DFT results

PET-OMat-S (machine-learned potential) predicts that GaIn₂Sb₃(100) in I-4m2, #119 (slab thickness = 6.9 Å) has a surface energy per unit area of 0.39 J/m².